DFT results

[MACE-MPA-0 (machine-learned potential)] Pt2Pd2GeSi3 (Pm): lowest optical phonon frequency at Γ (imaginary shown as negative) = 52.93 1/cm
[PET-OMat-S (machine-learned potential)] FeHf₆STe (P-6, hexagonal): lowest optical phonon frequency at Γ (imaginary shown as negative) = 67.88 1/cm
[PBE+D3(BJ)] TaS2 (P-3m1), on the lattice of HfS2: lowest optical phonon frequency at Γ (imaginary shown as negative) = 128.7 1/cm
[DFT-PBEsol] BGe₂Ta (P3m1, trigonal): lowest optical phonon frequency at Γ (imaginary shown as negative) = 115.0 1/cm
[DFT-PBEsol] Cd₂ClP (P3m1, trigonal): lowest optical phonon frequency at Γ (imaginary shown as negative) = 27.69 1/cm
[MACE-MPA-0 (machine-learned potential)] MgPb (Pmma, orthorhombic) (remark: doubtful): lowest optical phonon frequency at Γ (imaginary shown as negative) = 16.57 1/cm
[DFT-PBEsol] Na3As-type Na₃Sb: lowest optical phonon frequency at Γ (imaginary shown as negative) = 46.07 1/cm
[DFT-r2SCAN] MoRuV₂ (Fm-3m, cubic), at 3 GPa: lowest optical phonon frequency at Γ (imaginary shown as negative) = 206.4 1/cm
[GFN1-xTB (tight binding)] C₃NTi₄ (Pm-3m, cubic): lowest optical phonon frequency at Γ (imaginary shown as negative) = 226.9 1/cm
[DFT-PBE] cuprite (Cu₂O), +1.5% biaxial strain in the (001) plane: lowest optical phonon frequency at Γ (imaginary shown as negative) = 71.52 1/cm
[MACE-MPA-0 (machine-learned potential)] La2GaYO6 (R-3): lowest optical phonon frequency at Γ (imaginary shown as negative) = 89.23 1/cm
[DFT-PBEsol] AlB2-type B₂Nb: lowest optical phonon frequency at Γ (imaginary shown as negative) = 436.1 1/cm
[EAM (force field)] Co2Ag3Cu (P2/m): lowest optical phonon frequency at Γ (imaginary shown as negative) = 59.01 1/cm
[PET-MAD-S 1.6 (machine-learned potential)] P₄V₃W (P-3m1, trigonal): lowest optical phonon frequency at Γ (imaginary shown as negative) = 110.5 1/cm
[CHGNet 0.3.0 (machine-learned potential)] AlBNAs (R3m): lowest optical phonon frequency at Γ (imaginary shown as negative) = 120.9 1/cm
[MACE-MPA-0 (machine-learned potential)] Fe3Co4Pt (Cmmm): lowest optical phonon frequency at Γ (imaginary shown as negative) = 67.28 1/cm